crystal & space group & case & method & remark & conduction-band effective mass [m_0] \\
\hline
GeSiO$_{4}$ & Cmmm & under 2 GPa pressure & PBE & - & 0.33 \\
Tl$_{3}$AsSe$_{2}$S & Cm & (001)-plane biaxial strain: +2.25% & LDA & doubtful: the gap is so narrow that the bands may be inverted & 0.26 \\
AlGa$_{2}$InO$_{6}$ & R3 & - & PBE & - & 0.23 \\
NbInO$_{4}$ & P$\bar{4}$m2 & - & PBEsol & doubtful & 0.68 \\